Relaxed structures from a DFT study of Pt on Si's site next to interstitial Si in Si (Fd-3m)

They can include metastable forms and reference structures, such as a clean host or a free molecule. Learned potentials proposed many of the starting structures, and made any amorphous part.

A periodic cell (PtSi216, charge +1, net moment 1 μB), relaxed in HSE06:
217
Lattice="16.3327 0 0 0 0 16.3327 0 -16.3327 0" pbc="T T T"
Si 0.682 -15.65 0.677
Si 6.132 -15.645 0.681
Si 11.563 -15.649 0.676
Si 3.405 -12.929 0.683
Si 8.849 -12.928 0.681
Si 14.288 -12.928 0.679
Si 0.677 -10.2 0.68
Si 6.128 -10.214 0.675
Si 11.568 -10.209 0.68
Si 3.402 -7.493 0.674
Si 8.849 -7.489 0.679
Si 14.287 -7.49 0.682
Si 0.674 -4.77 0.671
Si 6.127 -4.763 0.677
Si 11.577 -4.767 0.68
Si 3.404 -2.04 0.676
Si 8.848 -2.04 0.683
Si 14.284 -2.043 0.674
Si 4.771 -14.286 2.04
Si 10.208 -14.289 2.042
Si 15.65 -14.292 2.036
Si 2.041 -11.564 2.03
Si 7.488 -11.569 2.042
Si 12.929 -11.569 2.042
Si 4.762 -8.857 2.03
Si 10.208 -8.848 2.042
Si 15.649 -8.845 2.045
Si 2.032 -6.138 2.025
Si 7.485 -6.127 2.036
Si 12.932 -6.128 2.045
Si 4.765 -3.399 2.035
Si 10.213 -3.403 2.029
Si 15.639 -3.412 2.025
Si 2.045 -0.679 2.035
Si 7.491 -0.673 2.04
Si 12.92 -0.682 2.03
Si 14.278 -15.651 3.386
Si 3.405 -15.646 3.393
Si 8.85 -15.649 3.406
Si 0.677 -12.919 3.385
Si 6.128 -12.927 3.406
Si 11.568 -12.929 3.402
Si 3.403 -10.215 3.393
Si 8.848 -10.209 3.402
Si 14.289 -10.209 3.403
Si 0.677 -7.484 3.404
Si 6.127 -7.499 3.386
Si 11.568 -7.488 3.403
Si 3.4 -4.779 3.367
Si 8.858 -4.768 3.385
Si 14.293 -4.768 3.404
Si 0.665 -2.044 3.367
Si 6.13 -2.039 3.393
Si 11.562 -2.041 3.393
Si 2.047 -14.271 4.737
Si 2.035 -8.864 4.747
Si 4.741 -6.152 4.732
Si 2.027 -3.418 4.708
Si 7.506 -3.397 4.737
Si 12.913 -3.409 4.747
Si 15.625 -0.703 4.732
Si 7.495 -14.282 4.766
Si 12.928 -14.294 4.762
Si 4.764 -11.566 4.762
Si 10.211 -11.566 4.764
Si 15.649 -11.573 4.76
Si 7.483 -8.849 4.762
Si 12.932 -8.845 4.763
Si 10.204 -6.128 4.76
Si 15.661 -6.116 4.775
Si 10.211 -0.681 4.762
Si 4.808 -0.636 4.761
Si 0.636 -15.624 6.038
Si 6.154 -4.809 6.037
Si 3.414 -2.035 5.988
Si 11.569 -15.651 6.126
Si 6.147 -15.63 6.15
Si 3.401 -12.924 6.122
Si 8.853 -12.924 6.128
Si 14.286 -12.931 6.121
Si 0.677 -10.214 6.119
Si 6.126 -10.208 6.126
Si 11.571 -10.206 6.123
Si 3.4 -7.519 6.105
Si 8.847 -7.491 6.121
Si 14.293 -7.484 6.124
Si 11.563 -4.767 6.119
Si 0.697 -4.748 6.14
Si 8.853 -2.044 6.122
Si 14.259 -2.044 6.105
Si 4.77 -14.267 7.49
Si 10.213 -14.287 7.487
Si 15.652 -14.292 7.483
Si 2.041 -11.566 7.484
Si 7.49 -11.564 7.487
Si 12.928 -11.57 7.485
Si 15.644 -8.859 7.479
Si 4.764 -8.85 7.489
Si 10.207 -8.85 7.485
Si 2.041 -6.175 7.471
Si 7.485 -6.126 7.483
Si 12.918 -6.133 7.479
Si 4.923 -3.491 7.507
Si 10.211 -3.404 7.484
Si 15.602 -3.404 7.471
Si 7.51 -0.674 7.49
Si 12.927 -0.68 7.489
Si 1.952 -0.522 7.509
Pt 2.725 -2.719 8.162
Si 14.292 -15.651 8.848
Si 0.681 -12.927 8.843
Si 11.57 -12.927 8.847
Si 3.404 -10.211 8.848
Si 8.849 -10.207 8.847
Si 14.287 -10.213 8.845
Si 0.674 -7.51 8.842
Si 6.125 -7.485 8.848
Si 11.564 -7.49 8.845
Si 3.489 -4.92 8.827
Si 8.85 -4.764 8.843
Si 14.267 -4.771 8.842
Si 0.523 -1.957 8.83
Si 11.566 -2.041 8.848
Si 3.403 -15.601 8.863
Si 8.859 -15.644 8.853
Si 6.133 -12.918 8.853
Si 6.176 -2.041 8.862
Si 2.044 -14.257 10.228
Si 7.484 -14.293 10.208
Si 12.93 -14.286 10.21
Si 4.768 -11.563 10.213
Si 10.206 -11.571 10.209
Si 15.651 -11.569 10.206
Si 2.044 -8.853 10.21
Si 12.924 -8.853 10.204
Si 7.491 -8.846 10.21
Si 10.208 -6.126 10.206
Si 15.63 -6.147 10.183
Si 7.519 -3.4 10.228
Si 12.924 -3.401 10.21
Si 4.748 -0.696 10.192
Si 10.214 -0.677 10.213
Si 4.808 -6.153 10.294
Si 2.03 -3.409 10.34
Si 15.623 -0.634 10.295
Si 6.116 -15.661 11.557
Si 0.703 -15.625 11.6
Si 11.573 -15.649 11.572
Si 3.41 -12.912 11.586
Si 8.845 -12.932 11.569
Si 14.294 -12.928 11.57
Si 0.681 -10.211 11.57
Si 6.128 -10.204 11.572
Si 11.566 -10.211 11.568
Si 3.397 -7.506 11.595
Si 8.849 -7.483 11.57
Si 14.282 -7.495 11.566
Si 0.637 -4.808 11.57
Si 11.566 -4.764 11.569
Si 6.152 -4.742 11.6
Si 3.417 -2.027 11.623
Si 8.865 -2.035 11.586
Si 14.271 -2.047 11.595
Si 4.768 -14.293 12.928
Si 10.209 -14.289 12.929
Si 15.65 -14.277 12.946
Si 2.041 -11.561 12.94
Si 7.488 -11.568 12.929
Si 12.929 -11.568 12.93
Si 4.768 -8.858 12.947
Si 10.209 -8.848 12.93
Si 15.649 -8.85 12.926
Si 2.039 -6.131 12.939
Si 7.499 -6.126 12.946
Si 12.927 -6.128 12.926
Si 10.216 -3.403 12.94
Si 15.647 -3.405 12.938
Si 7.484 -0.677 12.928
Si 12.919 -0.676 12.947
Si 4.778 -3.4 12.964
Si 2.044 -0.665 12.965
Si 14.291 -15.65 14.296
Si 3.412 -15.639 14.307
Si 8.846 -15.649 14.287
Si 0.682 -12.92 14.302
Si 6.128 -12.931 14.287
Si 11.569 -12.929 14.29
Si 3.403 -10.213 14.303
Si 8.848 -10.208 14.29
Si 14.289 -10.208 14.29
Si 0.673 -7.491 14.292
Si 6.127 -7.486 14.296
Si 11.569 -7.488 14.29
Si 3.399 -4.765 14.297
Si 8.857 -4.762 14.302
Si 14.286 -4.771 14.292
Si 0.679 -2.045 14.297
Si 6.138 -2.032 14.307
Si 11.564 -2.041 14.303
Si 7.49 -14.287 15.65
Si 2.04 -8.848 15.649
Si 12.929 -3.405 15.649
Si 2.043 -14.284 15.658
Si 12.928 -14.288 15.653
Si 4.767 -11.577 15.652
Si 10.209 -11.568 15.652
Si 15.649 -11.562 15.657
Si 7.489 -8.849 15.653
Si 12.928 -8.848 15.651
Si 4.763 -6.127 15.655
Si 10.214 -6.128 15.657
Si 15.645 -6.132 15.651
Si 2.04 -3.404 15.656
Si 7.493 -3.402 15.658
Si 4.77 -0.674 15.66
Si 10.2 -0.677 15.652
Si 15.65 -0.682 15.655

A periodic cell (PtSi216), relaxed in HSE06:
217
Lattice="16.3327 0 0 0 0 16.3327 0 -16.3327 0" pbc="T T T"
Si 0.682 -15.652 0.679
Si 11.563 -15.651 0.674
Si 6.129 -15.649 0.682
Si 3.404 -12.925 0.678
Si 8.847 -12.93 0.679
Si 14.29 -12.929 0.68
Si 0.679 -10.203 0.685
Si 6.127 -10.214 0.674
Si 11.569 -10.208 0.68
Si 3.402 -7.492 0.675
Si 8.848 -7.487 0.68
Si 14.291 -7.486 0.682
Si 0.677 -4.768 0.675
Si 6.125 -4.762 0.679
Si 11.574 -4.766 0.685
Si 3.404 -2.041 0.678
Si 8.853 -2.041 0.678
Si 14.285 -2.042 0.675
Si 4.767 -14.281 2.034
Si 10.208 -14.29 2.04
Si 15.65 -14.292 2.038
Si 2.041 -11.567 2.035
Si 7.487 -11.569 2.04
Si 12.93 -11.568 2.041
Si 4.763 -8.857 2.031
Si 10.209 -8.847 2.041
Si 15.652 -8.841 2.047
Si 2.038 -6.134 2.029
Si 7.485 -6.127 2.038
Si 12.936 -6.125 2.047
Si 4.767 -3.399 2.039
Si 10.21 -3.404 2.035
Si 15.643 -3.407 2.029
Si 2.046 -0.678 2.039
Si 7.496 -0.678 2.034
Si 12.921 -0.681 2.031
Si 8.85 -15.651 3.403
Si 14.279 -15.652 3.389
Si 3.407 -15.639 3.393
Si 0.678 -12.924 3.392
Si 6.127 -12.927 3.403
Si 11.569 -12.929 3.401
Si 3.402 -10.213 3.396
Si 8.848 -10.208 3.401
Si 14.291 -10.206 3.402
Si 0.68 -7.479 3.409
Si 6.125 -7.499 3.389
Si 11.571 -7.486 3.402
Si 3.399 -4.773 3.379
Si 8.853 -4.767 3.392
Si 14.298 -4.764 3.409
Si 0.672 -2.046 3.379
Si 6.138 -2.037 3.393
Si 11.564 -2.042 3.396
Si 2.037 -14.283 4.75
Si 4.746 -6.151 4.737
Si 2.046 -3.398 4.724
Si 7.494 -3.407 4.75
Si 15.627 -0.699 4.737
Si 4.821 -0.624 4.74
Si 7.499 -14.279 4.763
Si 12.927 -14.292 4.761
Si 4.762 -11.568 4.762
Si 10.214 -11.563 4.761
Si 15.649 -11.571 4.759
Si 2.038 -8.859 4.754
Si 7.485 -8.85 4.761
Si 12.936 -8.841 4.763
Si 10.206 -6.129 4.759
Si 15.672 -6.105 4.783
Si 12.919 -3.407 4.754
Si 10.209 -0.682 4.763
Si 3.445 -2 5.991
Si 11.568 -15.652 6.126
Si 0.624 -15.63 6.068
Si 6.151 -15.626 6.142
Si 3.399 -12.928 6.121
Si 8.857 -12.921 6.125
Si 14.281 -12.924 6.121
Si 0.677 -10.213 6.12
Si 6.125 -10.209 6.126
Si 11.574 -10.203 6.122
Si 3.399 -7.509 6.115
Si 8.853 -7.496 6.121
Si 14.298 -7.479 6.124
Si 6.147 -4.82 6.068
Si 11.564 -4.768 6.12
Si 8.849 -2.046 6.121
Si 14.268 -2.046 6.115
Si 0.709 -4.736 6.152
Si 4.896 -3.444 7.444
Si 2 -0.549 7.444
Si 4.773 -14.269 7.489
Si 10.213 -14.285 7.486
Si 15.639 -14.283 7.481
Si 2.041 -11.568 7.484
Si 7.492 -11.564 7.486
Si 12.925 -11.567 7.484
Si 10.21 -8.853 7.484
Si 15.643 -8.859 7.481
Si 4.767 -8.849 7.489
Si 2.046 -6.164 7.49
Si 7.495 -6.138 7.481
Si 12.919 -6.134 7.481
Si 10.21 -3.404 7.484
Si 15.613 -3.399 7.49
Si 7.509 -0.672 7.489
Si 12.928 -0.678 7.489
Pt 2.719 -2.725 8.163
Si 3.398 -15.613 8.842
Si 0.678 -12.928 8.842
Si 11.567 -12.925 8.847
Si 3.404 -10.21 8.847
Si 8.853 -10.21 8.847
Si 14.285 -10.213 8.846
Si 0.672 -7.509 8.842
Si 11.564 -7.492 8.846
Si 8.849 -4.767 8.842
Si 14.268 -4.773 8.842
Si 6.164 -2.046 8.842
Si 11.568 -2.041 8.847
Si 8.858 -15.643 8.85
Si 14.283 -15.639 8.851
Si 6.134 -12.919 8.85
Si 6.138 -7.495 8.851
Si 3.444 -4.897 8.888
Si 0.548 -2 8.888
Si 2.046 -14.269 10.216
Si 7.479 -14.298 10.208
Si 12.924 -14.281 10.21
Si 4.768 -11.564 10.211
Si 10.203 -11.575 10.209
Si 15.652 -11.568 10.206
Si 7.496 -8.854 10.21
Si 12.921 -8.857 10.207
Si 2.046 -8.849 10.21
Si 15.626 -6.151 10.189
Si 10.209 -6.125 10.206
Si 7.509 -3.399 10.216
Si 12.928 -3.399 10.21
Si 4.736 -0.708 10.179
Si 10.213 -0.677 10.211
Si 4.821 -6.148 10.264
Si 2 -3.444 10.339
Si 15.629 -0.624 10.264
Si 6.105 -15.672 11.549
Si 0.699 -15.626 11.594
Si 11.571 -15.649 11.572
Si 3.407 -12.919 11.577
Si 8.841 -12.936 11.568
Si 14.292 -12.927 11.57
Si 0.682 -10.209 11.569
Si 6.129 -10.206 11.572
Si 11.563 -10.214 11.57
Si 3.407 -7.495 11.582
Si 8.85 -7.485 11.57
Si 14.279 -7.499 11.569
Si 0.624 -4.82 11.591
Si 11.568 -4.762 11.569
Si 6.151 -4.746 11.594
Si 3.398 -2.046 11.607
Si 8.858 -2.038 11.577
Si 14.283 -2.037 11.582
Si 4.764 -14.298 12.923
Si 10.206 -14.291 12.93
Si 15.652 -14.279 12.942
Si 2.042 -11.564 12.936
Si 7.486 -11.571 12.93
Si 12.929 -11.569 12.931
Si 4.767 -8.854 12.939
Si 15.65 -8.85 12.929
Si 10.208 -8.848 12.931
Si 2.037 -6.138 12.938
Si 7.499 -6.125 12.942
Si 12.927 -6.127 12.929
Si 10.213 -3.402 12.935
Si 15.639 -3.407 12.938
Si 7.479 -0.68 12.923
Si 12.924 -0.678 12.939
Si 4.773 -3.399 12.952
Si 2.046 -0.672 12.952
Si 8.841 -15.652 14.285
Si 14.292 -15.651 14.294
Si 3.407 -15.643 14.302
Si 0.681 -12.921 14.3
Si 6.125 -12.936 14.285
Si 11.568 -12.93 14.29
Si 3.404 -10.21 14.296
Si 8.847 -10.209 14.29
Si 14.29 -10.208 14.292
Si 0.678 -7.496 14.297
Si 6.127 -7.485 14.294
Si 11.569 -7.487 14.292
Si 3.399 -4.767 14.292
Si 8.857 -4.763 14.3
Si 14.281 -4.767 14.297
Si 0.678 -2.046 14.292
Si 6.134 -2.038 14.302
Si 11.567 -2.041 14.296
Si 7.486 -14.291 15.649
Si 4.766 -11.574 15.646
Si 15.649 -6.129 15.65
Si 10.203 -0.679 15.646
Si 2.042 -14.285 15.656
Si 12.929 -14.29 15.652
Si 10.208 -11.569 15.652
Si 15.651 -11.563 15.658
Si 2.041 -8.853 15.654
Si 7.487 -8.848 15.652
Si 12.93 -8.847 15.653
Si 4.762 -6.125 15.653
Si 10.214 -6.127 15.658
Si 2.041 -3.404 15.653
Si 7.492 -3.402 15.656
Si 12.925 -3.404 15.654
Si 4.768 -0.677 15.657
Si 15.652 -0.682 15.653
